Calculated properties

* amorphous Ga-Zn oxide (Ga:Zn = 1:1), O atom (of a hydroxyl; neighbours Zn at 1.95 Å (which has 3 O), Zn at 1.98 Å (4 O), Zn at 2.26 Å (5 O); H at 0.975 Å; 0.98 Å from the defect) at an O vacancy holding two H (charge +2; as one H on metal and a hydroxyl; the missing O was bonded to 2 Ga and 1 Zn; nearest metals Ga at 1.7 Å, Ga at 2.1 Å, Zn at 2.2 Å, Zn at 3.3 Å and Zn at 3.5 Å): LAK on r²SCAN geometries (remark: such values missed their lab check; a learned potential made the glass) electric quadrupole coupling constant C_Q of the O-17 nucleus -6.05 MHz, quadrupolar asymmetry parameter η_Q 0.66
* Gd-doped wurtzite AlN with Gd on 25% of cation sites, 0 GPa, one Al₃₆Gd₁₂N₄₈ quasirandom supercell, spatially uniform +P to −P switching through P6_3/mmc: DFT-PBEsol (remark: the same calculation in r2SCAN+rVV10 missed its lab check; real films switch at far lower fields) forward intrinsic coercive field (maximum-slope estimate from the switching path) 25.8 MV/cm, E_c (intrinsic, max. path slope, backward) 23.7 MV/cm
* amorphous InGaZnO₄ with a low mass density of 4.75 g cm⁻³, Ga atom (neighbours O at 1.88, 1.90 and 1.92 Å; nearest metal Ga at 2.81 Å; 1.78 Å from the defect) with the most spin in its sphere at an O vacancy holding two H (charge +1; as H2; the missing O was bonded to 1 Ga and 2 Zn; nearest metals Ga at 1.8 Å, Zn at 2.6 Å, Zn at 2.8 Å, In at 3.1 Å and Ga at 3.7 Å): HSE06 on r²SCAN geometries (remark: a learned potential made the glass; the structure isn't a minimum in HSE06; this form is never the stable one in HSE06) integrated s spin density within the atom's PAW sphere 0.157 electrons, p spin population ρ_p inside the atom's PAW sphere 0.117 electrons, d-orbital spin population in the atom's PAW sphere 0.008 electrons
* regular O atom near the a-HfO₂/a-In₃GaZn₂O₈ interface, 0.7 Å into the amorphous In3GaZn2O8 from interface 2, total charge +1, reaction: O-H → H on another O, sought towards the channel's middle: DFT (r2SCAN) (remark: one path at one site in one model; the end is hardly a minimum; not checked against measurements) backward barrier 0.02 eV, reaction energy 0.22 eV